DFT results

r2SCAN+rVV10 gives Ir(001)/molybdite-structured MoO₃(100) (remark: this method failed a lab check: a work of adhesion's change between two substrates) a work of separation of 0.99 J/m², an effective work of adhesion min(W_sep, 2γ_metal) of 0.99 J/m² and a contact angle of 136 °.
r2SCAN with HSE06 band edges predicts that the interface between crystalline Ta₃ScN₄ and a-HfSiO₄ (remark: a learned potential made the glass; doubtful) has a p-type SBH of 3.777 eV.
r2SCAN+rVV10 gives tetragonal Sn(110)/monoclinic Zn₂V₂O₇(111) (remark: this method failed a lab check: work of separation) a work of separation of 0.71 J/m².
r2SCAN+rVV10 gives orthorhombic SrZrO₃(010)/monoclinic As₂Se₃(010) a work of separation of 0.53 J/m², a shortest film–substrate distance of 2.67 Å and an interfacial dipole of -1.13 eV.
r2SCAN+rVV10 gives cubic LaMg₃(111)/monoclinic MgV₂O₆(001) a shortest film–substrate distance of 1.93 Å and an interfacial dipole of -2.06 eV.
r2SCAN+rVV10 predicts that cubic Pd₁₃Te₃(110)/rhombohedral KPrS₂(10-14) (remark: this method failed a lab check: work of separation) has a work of separation of 1.13 J/m².
r2SCAN meta-GGA predicts that TaPd2 on GaN(0001) has an interfacial energy per unit area (γ_int) of 1.17 J/m².
r2SCAN+rVV10 with HSE06 band edges gives monoclinic TaSb₂(20-1) on a cubic Dy₂O₃(110) substrate (remark: this method failed a lab check: a barrier's change between two metals on one substrate; 4f levels left out) an n-type SBH of 2.36 eV and a p-type SBH of 3.13 eV.
r2SCAN+rVV10 gives rhombohedral Ti₈C₅(01-12)/orthorhombic Zn₂SnO₄(001) [spinel (100)] a shortest film–substrate distance of 1.92 Å.
r2SCAN meta-GGA predicts that the interface between crystalline Ta₃ZrC₄ and a-HfO₂, interfacial oxygen 2 nm⁻² (remark: a learned potential made the glass; this method failed its lab check) has a Φ_m,eff of 4.641 eV.
r2SCAN meta-GGA gives the interface between crystalline Hf₃ZrN₄ and a-Al₂O₃, interfacial oxygen 2 nm⁻² (remark: a learned potential made the glass) a metal work function after separation from the dielectric of 4.598 eV and a work of adhesion W_ad for rigid separation of 3.766 J/m².
r2SCAN with hybrid band edges gives amorphous Dy0.7Y0.3O1.5 on GaN (remark: a learned potential made the glass; 4f levels left out) a hole injection barrier of 1.145 eV.
r2SCAN+rVV10 with HSE06 band edges gives trigonal La₂O₂S(0001) covered by InSe(0001) (P-6m2) a hole barrier from InSe into La₂O₂S of -0.18 eV and an electron barrier from La₂O₂S into InSe of -3.16 eV.
r2SCAN+rVV10 predicts that Pd(001)/B-type pentoxide-structured Nb₂O₅(110) (remark: this method failed a lab check: a work of adhesion's change between two substrates) has a work of separation of 1.19 J/m², an effective work of adhesion min(W_sep, 2γ_metal) of 1.19 J/m² and a contact angle of 116 °.
r2SCAN+rVV10 with HSE06 band edges gives tetragonal AlInAs₂(112) [zincblende (110)] covered by rhombohedral AlF₃(10-14) a hole barrier from AlF₃ into AlInAs₂ of -7.22 eV and an electron barrier from AlInAs₂ into AlF₃ of 2.13 eV.
r2SCAN+rVV10 with HSE06 band edges predicts that tetragonal HfSiO₄(110) covered by monoclinic GdTaO₄(010) (remark: 4f levels left out) has a hole barrier from GdTaO₄ into HfSiO₄ of 0.57 eV and an electron barrier from HfSiO₄ into GdTaO₄ of -1.12 eV.
r2SCAN with HSE06 band edges predicts that Bi on top of CdSe(0001) (remark: this method failed a lab check: a barrier's change between two contacts on one III–V crystal; this method failed a lab check: a barrier's change between two nitrides or other such compounds on Si or Ge) has an n-type SBH of 0.11 eV and a p-type SBH of 1.30 eV.
r2SCAN with HSE06 band edges gives YTe on top of AlGaN₂(000-1) (remark: this method failed its lab check) an n-type SBH of 2.69 eV and a p-type SBH of 1.49 eV.
r2SCAN+rVV10 predicts that C2/c Bi2Se3O10(110) on R-3m YOF(01-12) has a work of separation of 0.60 J/m², a shortest film–substrate distance of 2.17 Å and an interfacial dipole of 0.76 eV.
r2SCAN+rVV10 gives W(110)/orthorhombic perovskite-structured YAlO₃(010) a vertical distance across the interface of 1.81 Å.
r2SCAN+rVV10 predicts that Au(111)/rutile-structured SnO₂(100) has a vertical distance across the interface of 2.07 Å.
r2SCAN+rVV10 with HSE06 band edges gives monolayer ZnPS₃ stacked on monolayer phosphorene (remark: this method failed a lab check: barrier for holes) a hole barrier from phosphorene into ZnPS₃ of 1.377 eV.
r2SCAN with HSE06 band edges predicts that the interface between AlPb and a-SiO₂ (remark: a learned potential made the glass; doubtful) has a p-type SBH of 5.403 eV.
r2SCAN with HSE06 band edges predicts that W on AlP(110) (remark: this method failed a lab check: a barrier's change between two contacts on one III–V crystal; this method failed a lab check: a barrier's change between two nitrides or other such compounds on Si or Ge) has an n-type SBH of 0.29 eV and a p-type SBH of 1.97 eV.